wollastonite (CaSiO3) [P-1, No. 2]
functional: HSE06
calculated minimum direct band gap: 6.83 eV

Zr5Si3N [P63/mcm], (10-10) surface
functional: r2SCAN
surface energy σ: 2.0 J m⁻²

Ni3Ga [Pm-3m]
functional: r2SCAN
current spin polarization P (majority minus minority): 5 %
lowest Drude plasma frequency in any crystal direction: 4.35 eV
free-carrier plasma frequency along the direction where it is highest: 4.35 eV
ρλ product: 11.7 10⁻¹⁶ Ω m²
resistivity–mean free path product along the most favorable axis: 11.7 10⁻¹⁶ Ω m²
ρλ along the worst axis: 11.7 10⁻¹⁶ Ω m²

KGaTe2 [I-42d, No. 122]
functional: HSE06+D3
magnetic moment per atom: 0.0 μB/atom

FeGa15Si8Te8 [C2, No. 5]
functional: r2SCAN+rVV10
shear modulus μ: 33 GPa
Young's modulus E: 82 GPa

NbMo [Cmmm, No. 65]
functional: r2SCAN
B_0: 225 GPa

Zr3Ti2Ga3 [P63/mcm], (21-31) surface
functional: r2SCAN
WF: 4.0 eV

RbNi2F6 [Fd-3m, No. 227]
functional: r2SCAN
formation enthalpy: -2.4 eV atom⁻¹

KSrP [Pnma, No. 62]
functional: HSE06
calculated VBM–CBM gap: 2.2 eV

Ti4V7MoO28 [P1, No. 1]
functional: HSEsol
highest magnetic moment on any atom: 0.63 μB
saturation magnetic polarisation J_s: 0.02 T

LiRhBi [P4/nmm]
functional: r2SCAN
ρ_calc: 9.16 g/cm³
formation energy ΔE_cp relative to the most competing phases: -41 meV/atom
cohesive energy per atom: 3.51 eV atom⁻¹
total density of states (TDOS) at E_F: 0.51 per eV per atom

AuAl31O48 [R3, No. 146]
functional: r2SCAN
remark: the magnetic order is undecided
magnetic moment per atom: 0.0 μB/atom

monoclinic Ga2Se3, (010) surface plane, atoms: as cut
functional: r2SCAN+rVV10
ionisation energy I at the semilocal level: 5.50 eV
electron affinity χ from a semilocal functional: 3.87 eV

LiNi2Cu3 [R-3m, No. 166]
functional: r2SCAN+rVV10
remark: the magnetic order is undecided
highest magnetic moment on any atom: 0.34 μB
saturation magnetic polarisation J_s: 0.00 T
modulus of the electron spin polarization P(E_F): 0.00 %
lowest energy among non-FM spin configurations, referenced to FM: -2 meV per magnetic atom

BaMg11 [I41/amd], (112) surface
functional: r2SCAN
surface energy σ: 0.8 J m⁻²

ScMo2O6 [P42/mnm]
functional: r2SCAN
ρ_calc: 5.34 g/cm³
formation energy ΔE_cp relative to the most competing phases: 60 meV/atom
cohesive energy per atom: 6.14 eV atom⁻¹
total density of states (TDOS) at E_F: 0.16 per eV per atom